Task: estimate the DFT-HSE06 result for a vacancy–fluorine defect pair (V(O)–F(O)) in rutile SnO₂ [P4₂/mnm].
Answer: metastable (3+/2+) charge transition level above the VBM 2.12 eV, metastable (3+/2+) charge transition level below the CBM 0.72 eV, metastable (2+/+) charge transition level above the VBM 1.84 eV and metastable (2+/+) charge transition level below the CBM 1.00 eV

Task: estimate the DFT-r2SCAN result for the (101) facet of ErMn₂Si₂ [I4/mmm] (top layer a half layer of Er, then Mn).
Answer: mean in-plane tensile surface stress -0.6 N/m

Task: estimate the r2SCAN with HSE06 band edges result for a calcium antisite on the tin site in nordenskiöldine (CaSn(BO₃)₂) (remark: further charges may be stable).
Answer: number of unpaired spins in charge state -1 1 and number of unpaired spins in charge state -2 0.00

Task: estimate the DFT-r2SCAN result for the (101̄1) facet of NbFe₆Ge₆ [P6/mmm] (top layer 2 Ge, then 3 Fe).
Answer: surface energy γ 1.36 J/m2